Calculated properties

Task: estimate the r2SCAN ΔSCF on r2SCAN+rVV10 geometries result for a C atom (in C8H11O2Si; bonded to H and 2 C; one of 5 alike) of reacted SiPh(OMe)3 (split into C8H11O2Si (on O) and CH3O (on Si)) on dried a-SiO2 with strained, exposed Si atoms and 1.4 free OH groups per nm² (surface coverage 0.69 nm⁻²) (remark: its lab check passed, but had no case like this; one small patch, and a learned potential made the glass; the surface is metastable, as it has a lower form; other products may be lower).
Answer: EB(C 1s) (adsorbate-free surface E_vac = 0, calibrated to one experimental line) 289.53 eV